Formula	Space group	Functional	Remark	Energy relative to the composition-weighted average of Sc<sub>3</sub>InGa<sub>2</sub>N<sub>6</sub> and Y<sub>3</sub>InGa<sub>2</sub>N<sub>6</sub> in their Cm forms [meV atom⁻¹]
YSc<sub>2</sub>InGa<sub>2</sub>N<sub>6</sub>	Cm	GGA-PBEsol	doubtful: the cell and its end members may not have kept one structure	26.49